1. HfSe2I2 (space group P-1): BEEF-vdW heat of formation -0.95 eV/atom
2. Pt-Ag compound PtAg5 (space group P-62m): EAM (force field) softest optical mode frequency at q = 0 (negative if unstable) 66.50 cm-1
3. Li4Si2TeSe4S (space group Cm): DFT (PBEsol) static εr 8.0
4. AgBS2, (100) film, about 13 Å thick (on the ordered crystal's own axes), with Te for the outermost S: SCAN+rVV10 EA 4.07 eV
5. Ag2ZnGeSe3Te (space group Amm2): r2SCAN meta-GGA volume per atom 26.4 Å³/atom
6. Mg-Zr compound MgZr2 (space group C2/m), Sc incorporated on the Zr sublattice, substitution level 1/24: r2SCAN meta-GGA substitutional energy -0.23 eV
7. Ca-La-Zn compound CaLa2Zn (space group P4/mmm), neutral Ca vacancy, 32-atom cell, μi = μi(pure element): HSE06 hybrid DFT (remark: doubtful: it includes the strain energy of another functional's geometry) formation energy 1.39 eV
8. barium scandium ruthenium oxide Ba2ScRuO6 (space group Fm-3m), neutral native Sc interstitial, 30-atom host supercell: r2SCAN meta-GGA (remark: not the ground state) largest displacement of a host atom 2.368 angstrom
9. La-Au-Ag-Ga compound LaAu4AgGa2 (space group R-3m), neutral Ga on the Ag site, 32-atom cell, μi = μi(pure element): SOGGA11 (remark: doubtful: it includes the strain energy of another functional's geometry) formation energy -0.41 eV
10. half-Heusler TiPtGe, Y incorporated on the Ti sublattice, substitution level 1/8: B3PW91 calculated maximum bandgap in the neighbourhood of the Fermi energy 1.307 eV, calculated energy of the lowest unoccupied state relative to the highest occupied state 0.000 eV
11. Ta-Nb compound Ta2Nb5 (space group C2/m), neutral Ta vacancy, 28-atom host supercell: mBEEF density of states within about 0.4 eV of the Fermi energy 1.318 states/eV per atom
12. MnGa12 (space group Im-3), Cu substituting for Mn, 1 in 4: r2SCAN+rVV10 density of states within about 0.4 eV of the Fermi energy 0.358 states/eV per atom, spin polarization near EF -12.55 %, largest atomic spin magnetic moment 3.474 μB
13. Fe-Co-Ni compound Fe2Co2Ni (space group R3m): DFT (PBEsol) density of states within about 0.2 eV of the Fermi energy 1.183 states/eV per atom, spin polarization near EF -42.33 %, Hill-averaged shear modulus GH 70.95 GPa, E_VRH 190.1 GPa, elastic constant C11 312.8 GPa, elastic constant C12 144.4 GPa
14. AlGa3As3Sb (space group Cm): HSE06 hybrid DFT energy of mixing ΔE_mix (reference states: Ga4As3Sb and Al4As3Sb, both in space group Pm) 1.609 meV per atom
15. scandium niobium vanadium oxide Sc2NbVO8 (space group Amm2): GAM (remark: doubtful) directionally averaged hole effective mass (harmonic mean) 5.587 m₀
16. Co-Zn compound Co3Zn (space group R-3m), (11-20) surface, t_film = 5.0 Å: r2SCAN meta-GGA magnetization M 1.36 μB/atom